Calculated properties

| crystal | space group | case | method | remark | result |
|---|---|---|---|---|---|
| Ta | P42/mnm | C migration by the interstitial mechanism, in the fastest direction, nearly isotropic, under 1 bar each of CH4 and H2, as if the solution stayed dilute and no compound formed | r2SCAN + harmonic transition-state theory | this method missed its lab check on diffusivities; beyond the dilute limit, so only a formal value | log10 of the permeability in atoms/(m s) (100 °C) 12.5; log10 of the permeability in atoms/(m s) (400 °C) 19.4; log10 of the permeability in atoms/(m s) (800 °C) 22.7 |
| amorphous InGaZnO₄ with an amorphous SiO₂ overlayer (model #2) | - | Si atom (bonded to 1 H at 1.53 Å and 3 O at 1.58 to 1.60 Å; bonded to the added H; 3.4 Å into the amorphous SiO2 from the interface) at an O vacancy with added 2 H (charge +2; 1.1 Å into the amorphous SiO2 from the interface) in a stack | HSE06 hybrid DFT | one small model of the interface | intrinsic-atomic-orbital (IAO) charge of Si (ground state) 1.68 e |
| BH₃* + Cl* → BH₂* + HCl* on Rh(211) (5.6 Cl/nm² precoverage) | - | 1.07 nm² surface supercell | harmonic transition-state theory on r2SCAN+rVV10//rev-vdW-DF2 | the same calculation in rev-vdW-DF2 missed its lab check on clean surfaces' barriers; the layer rearranges into a higher form than its reference, and a lower one may exist; the slab's lower magnetic state isn't used | log10 of the forward rate constant in s⁻¹ (200 °C, per site at unit coverages) 2.3; log10 of the forward rate constant in s⁻¹ (300 °C, per site at unit coverages) 4.3; log10 of the forward rate constant in s⁻¹ (400 °C, per site at unit coverages) 5.7; log10 of the backward rate constant in s⁻¹ (300 °C, per site at unit coverages) 5.5 |
| β-Ga₂O₃ | - | Ga-site Ce, octahedrally coordinated Ga site, q = +1, defect density 1e20 cm⁻³, without phonon-carrier scattering, orientation-averaged | r2SCAN + T-matrix and Boltzmann transport | this method missed its lab check on dopants that give free carriers; the defect's scattering is probably a little low | lattice thermal conductivity at 300 K (with only the defect's force-constant change) 14.0 W/(m K) |
| amorphous InGaZnO4 of low density (4.75 g/cm³) | - | O atom (neighbours Ga at 1.81 Å (which has 4 O), In at 2.12 Å (6 O), In at 2.15 Å (6 O); 1.58 Å from the defect) at an O vacancy (charge +2; the missing O was bonded to 3 In and 1 Ga; nearest metals In at 2.0 Å, Ga at 2.2 Å, In at 2.4 Å, In at 2.8 Å and Zn at 3.5 Å), 1 eV broadening, energy scale calibrated to ZnO's measured peak | r2SCAN with half a core hole | such values missed their lab check; a learned potential made the glass | onset of the O K-edge absorption (where the cross-section reaches 0.25 Mb) 531.50 eV; centroid of the O K-edge absorption (over 528 to 548 eV) 538.93 eV; peak energy of the O K-edge absorption (1st of 2 peaks) 533.5 eV; peak energy of the O K-edge absorption (2nd of 2 peaks) 540.3 eV |
| rutile GeO₂ | - | Ge-site Pt, charge +1, spin 1/2, about D2h symmetry, nucleus: O with 1 Pt at 1.91 Å and 2 Ge at 1.92 Å, 1.91 Å from the atom with the most spin, mean of 2 alike | DD-PBE0 on HSE06 geometries | the sign means little, as η is near 1 | quadrupole coupling eQVzz/h of ¹⁷O 5.89 MHz |
| Al₂SiO₅/GaN(0001) | - | Ga atom (bonded to 3 N at 1.87 to 1.89 Å; 0.0 Å from the defect's centre; 1.2 Å into the GaN from the interface at the Ga face (0001) of GaN) at a Ga dangling bond (backed by three N) (charge +1; 1.2 Å into the GaN from the interface at the Ga face (0001) of GaN) in a stack | PBEsol ΔSCF on HSE06 geometries | atoms' shifts narrowly missed their lab check; one small model of the interface | core-level Ga 2p binding-energy shift (relative to the same atom without the defect) 1.60 eV; initial-state part of the Ga 2p shift (relative to the same atom without the defect) 1.60 eV; final-state (screening) part of the Ga 2p shift (relative to the same atom without the defect) 0.00 eV |
| 16-formula-unit rock-salt MgO supercell with 2 Sc_Mg and 2 N_O | - | lowest arrangement found, stress-free, space group Fmmm | r2SCAN+rVV10 | not checked against measurements | mean bond length of Mg 2.118 Å; shortest bond of Mg 2.081 Å; effective coordination number of Mg 6; largest displacement of Mg from its ideal site 0.03 Å; mean bond length of Sc 2.139 Å; shortest bond of Sc 2.084 Å |
| amorphous Ta₂O₅ surface with OH at an areal density of 4.7 nm⁻² | - | O atom (bonded to Mo, and to Ta of the surface) of intact adsorbed MoO2Cl2, adsorbed at a surface density of 0.79 × 10¹⁴ per cm² | r2SCAN+rVV10 | one small patch, and a learned potential made the glass; the surface is metastable, as it has a lower form | bond length O-Mo 1.77 Å; bond length O-Ta (to the surface) 2.19 Å; height above the adsorbate-free surface's top heavy atom -1.2 Å |
| solid Cu3(C4H2F3N2)3 (C4H2F3N2 has SMILES FC(F)(F)c1cc[n-]n1) | - | molecular solid crystallizing in P21/c, primitive cell containing 8 formula units | rev-vdW-DF2 | - | mean Cu-N bond length 1.852 Å; shortest intermolecular C-H contact 2.62 Å; shortest intermolecular F-H contact 2.38 Å; shortest intermolecular N-C contact 3.16 Å; shortest intermolecular Cu-Cu contact 2.97 Å |
| Si₄₄O₆₆ model of amorphous SiOₓ with x = 1.5 | - | one triplet O2 molecule, at one cell's bottleneck, in a ring of 7 Si and 5 O atoms, centred 1.99 Å from the nearest atom of the undisturbed glass, closest contact O to O 2.43 Å, at the transition state | r2SCAN+rVV10 | the glass is a bond-switching model; the search can miss sites where the gas takes an electron or reacts | harmonic wavenumber of the guest with the glass held still (highest mode) 1590 cm-1; harmonic wavenumber of the guest with the glass held still (2nd highest mode) 290 cm-1; harmonic wavenumber of the guest with the glass held still (3rd highest mode) 250 cm-1; harmonic wavenumber of the guest with the glass held still (4th highest mode) 190 cm-1; harmonic wavenumber of the guest with the glass held still (5th highest mode) 150 cm-1 |
| c-Si | - | interstitial C, uncharged | HSE06 (partly with r2SCAN force constants) + T-matrix | not checked against measurements; rough, as its electronic state depends on the k-points; rough, as an atom is too loosely held to be harmonic | lowest resonant phonon-scattering frequency (sharp or broad, from the scattering phase shifts) 2.8 THz |
| BBr₃ + CH₃C(O)OH → BBr₂OC(CH₃)(O) + HBr TS (protolysis, gas phase) | - | singlet reaction channel | ωB97X-D3(BJ) | - | magnitude of the imaginary frequency 344 cm-1; total Hirshfeld charge on the first reactant's atoms -0.13 e |
| V_O + H near the interface of amorphous Al₂O₃ on beta-Ga₂O₃(2̄01) | - | d_int = 3.1 Å (in a-Al₂O₃, from interface #1) | HISS | one site in one model; not checked against measurements | binding energy (positive if bound) relative to a free H atom (charge +1 before and after) 4.00 eV |
| gaseous SeEt2 | - | name: diethylselenium | binary-encounter-Bethe (BEB) theory on G0W0 levels//ωB97X-D3(BJ) | not checked against measurements | total electron-impact ionization cross section at 10 eV 0.539 Å²; total electron-impact ionization cross section at 12 eV 1.35 Å²; total electron-impact ionization cross section at 15 eV 3.23 Å²; total electron-impact ionization cross section at 20 eV 7.13 Å²; total electron-impact ionization cross section at 30 eV 12.5 Å²; total electron-impact ionization cross section at 50 eV 16.5 Å² |
| Re(0001) clean surface | - | reaction SiH4 → SiH3* + H* (dissociative adsorption), surface cell area 1.05 nm² | RPBE//r2SCAN+rVV10 | r2SCAN+rVV10 missed its lab check on barriers | activation barrier (from the adsorbed state) 0.06 eV; transition-state energy (relative to the separated reactants) -1.88 eV; reverse barrier 0.26 eV |